r2SCAN on r2SCAN+rVV10 geometries run on α-cristobalite SiO2(101) with 4.9 Q³ silanols/nm², surface O atom (bonded to H and Si, and to Hf of the adsorbate; level with the adsorbate-free surface's top heavy atom) beside the adsorbed product of the step O-Hf(NEtMe)3* + H2O → O-Hf(NEtMe)2(OH)* + HNEtMe (earlier: Hf(NEtMe)4 binds at O-H and loses NEtMe as HNEtMe), coverage = 0.61/nm2 (remark: the product may have lower forms) finished: Bader charge of O (ground state) = -1.48 e, Bader charge of O (with the core hole, counting its charge) = -1.05 e
r2SCAN on r2SCAN+rVV10 geometries run on amorphous Al2O3 with 7.2 OH groups/nm², surface O atom (bonded to H and 2 Al; donating an H bond to O; 2.5 Å below the adsorbate-free surface's top heavy atom) beside intact adsorbed SiCl4, coverage = 0.90/nm2 (remark: one small patch, and a learned potential made the glass; the surface is metastable, as it has a lower form; a bond of the surface opens) finished: Bader charge of O (ground state) = -1.57 e, Bader charge of O (with the core hole, counting its charge) = -0.93 e
DFT (r2SCAN) run on monoclinic hafnium(IV) oxide, O(i), charge -2, atom: O with 3 Hf at 2.07 to 2.17 Å and 5 O at 2.34 to 2.60 Å, part of the defect finished: Bader charge of O (ground state) = -1.28 e